DFT results

Gold incorporated on the silicon sublattice in 4H-silicon carbide (P6_3mc, No. 186) (4H polytype, charge -1, spin 1, on the hexagonal site of Si, about Cs symmetry, nucleus: C with 4 Si at 1.87 to 1.89 Å, 4.78 Å from the atom with the most spin, mean of 4 alike) was studied in DFT-HSE06 (remark: the ground state is unsure), where its principal ¹³C hyperfine value (smallest in size) equals 5.16 MHz, its principal ¹³C hyperfine value (middle in size) equals 5.29 MHz, its principal ¹³C hyperfine value (largest in size) equals 11.9 MHz and its core-polarization part of the isotropic ¹³C hyperfine coupling equals -2.30 MHz.